Computed values

the gas-phase ion-pair formation e⁻ + C6F14 → CF3CF2CF2CF2CF2CF2⁺ + F⁻ + e⁻, parent molecule: perfluorohexane / B2GP-PLYP-D3(BJ)//ωB97X-D3(BJ) (remark: not checked against measurements) / thermochemical onset at 0 K: 10.79 eV
aqueous reaction H14F2Si10 (SMILES F[Si]1(F)[SiH]2[SiH2][SiH]3[SiH2][SiH]([SiH2]2)[SiH2][SiH]1[SiH2]3) + H2O → H16F2OSi10 (SMILES O[Si](F)(F)[SiH]1[SiH2][SiH]2[SiH2][SiH2][SiH2][SiH]([SiH2]2)[SiH2]1), 1 molar in pure water, molecules treated as undissociated, explicit solvent omitted / r2SCAN-D4/SMD//B3LYP-D4 (remark: checked against only a few measurements) / reaction free energy at 25 °C: -75.7 kJ/mol
BH₂OC(CH₃)(CHC(CH₃)(O))* on Rh(211) / rev-vdW-DF2 (remark: some starts fell apart, so it may be short-lived) / maximum O–C bond distance in the adsorbate: 1.42 Å / longest C–C bond in the adsorbed species: 1.52 Å
amorphous InGaZnO₄ with 6.9×10¹⁴ OH/cm², reaction O-SnBr3* + H2O → O-SnBr2(OH)* + HBr (co-reactant's ligand exchange; following O-H* + SnBr4 → O-SnBr3* + HBr; the grafted Sn is bonded to two O of the surface), cell cross-section 1.16 nm² parallel to the surface / RPBE//r2SCAN+rVV10 (remark: r2SCAN+rVV10 missed its lab check on barriers; a lower path may exist; one patch of a glass that a learned potential made; the barrier may be largely the molecule's release from another site; the saddle may be that of another motion) / activation energy from the adsorbed state: 1.59 eV / ΔE‡ measured from the infinitely separated reactants: 1.34 eV / backward barrier from an intermediate: 0.50 eV / overall activation energy, largest rise from any state to a later one, with desorption included: 1.59 eV
AlV₂C (space group P6₃/mmc), silicon-on-carbon substitution (Si(C)) / RPBE on r2SCAN geometries (remark: not checked against measurements) / dissolution energy of Si with bulk Si and diamond as reference states: 3.86 eV
Al₇InN₈ (space group Cm), tungsten-on-indium substitution (WIn), ordered alloy phase, chemical potential of tungsten set to -1.09 eV and of indium to 0 eV, measured from their elemental values / r2SCAN with HSE06 band edges (remark: the defect may not keep this charge in a larger cell; not checked against measurements) / E_form at the VBM (q = -2): 13.27 eV
4H-SiC, iridium-on-silicon substitution (IrSi), polytype 4H, site Si_h, q = +1, N_def = 1E20 cm^-3, carrier scattering excluded, direction-averaged / PBEsol (partly with r2SCAN force constants) + T-matrix and Boltzmann transport (remark: the same calculation in r2SCAN missed its lab check on dopants that give free carriers; the defect's scattering is probably a little low; from a small supercell, whose images affect the defect strongly; the force constants are rough) / lattice contribution to the thermal conductivity at 200 K: 173 W/m-K / lattice contribution to the thermal conductivity at 400 K: 107 W/m-K / lattice contribution to the thermal conductivity at 600 K: 78.7 W/m-K
the reaction SiHCl* → SiH* + Cl* on Si-terminated hexagonal MoSi2(10-11) / harmonic transition-state theory on rev-vdW-DF2 (remark: this method missed its lab check on barriers; the saddle has no imaginary mode on a rigid slab; the surface itself rearranges) / log10 of the forward rate constant in s⁻¹ at 200 °C: 11.1 / log10 of the forward rate constant in s⁻¹ at 300 °C: 11.3 / log10 of the forward rate constant in s⁻¹ at 400 °C: 11.4 / log10 of the reverse reaction rate per site in s⁻¹ at unit coverages and 300 °C: 7.1
(111) face of Si with one Si–H bond per top-layer atom, ordered monolayer of the alkene C12H7F17 (Si-H* + R-CH=CH2 → Si-CH2CH2R*, R = 1H,1H,2H,2H-perfluorodecyl), 2-molecule cell, 3.13 molecules/nm² / optB88-vdW on rev-vdW-DF2 geometries (remark: not checked against measurements) / energy change per molecule on reaction of the gas with the uncoated surface (negative if energy is released): -2.53 eV
La/Al co-doped SrTiO₃ perovskite (1 La replacing Sr and 1 Al replacing Ti per 4 f.u.), lowest arrangement found, (111) film at +2% biaxial strain, space group P1, pseudocubic axes a ≤ b ≤ c / LDA (remark: not checked against measurements; functionals disagree on how polar it is; for one orientation of the dopants; the cell is polar, so this may be a frozen ferroelectric's response; omits the quantum motion that keeps real SrTiO3 non-polar; includes local shifts around the defects) / ionic polarisation (point-charge model, formal valences): 3.3 μC cm⁻²
gaseous In(allyl)3, name: tris(allyl)indium / ωB97X-D3(BJ) / zero-point vibrational energy (ZPVE): 5.712 eV
Ru(0001) (clean surface), reaction HfCp(NMe2)3 → C11H22HfN3* + H* (by C-H scission; HfCp(NMe2)3 = (cyclopentadienyl)tris(dimethylamido)hafnium) at a full inhibitor layer of pivalic acid (bound by tBuCOOH → C5H9O2* + ½ H2; 3.8 per nm²), less one molecule per cell,, cell footprint 1.57 nm² / r2SCAN+rVV10 (remark: an unconfirmed saddle; the inhibitors move aside, over an unknown barrier) / d(C–H) of the reacting pair at the TS: 1.56 Å / d(H–Ru) of the reacting pair at the TS: 1.64 Å / d(C–Ru) of the reacting pair at the TS: 2.08 Å